Q: What does GGA-PBEsol give for Pb substituting for Mo in MoN (P3m1) (1 in 18)?
A: The substitution energy is 4.86 eV.

Q: What does HSE give for the (010) face of BiLa3NP (P21/m) (8.6 Å thick film)?
A: The ionization energy is 3.16 eV.

Q: What does HISS give for Al3Cu2 (P-3m1)?
A: The density of states within about 0.4 eV of the Fermi level is 0.196 states/eV per atom.

Q: What does r²SCAN give for a neutral Mg-on-In antisite defect (Mg_In) in In3Mg3PdRh2 (P-62m) (cell size N_atoms = 27)?
A: The density of states within about 0.4 eV of the Fermi level is 0.420 states/eV per atom.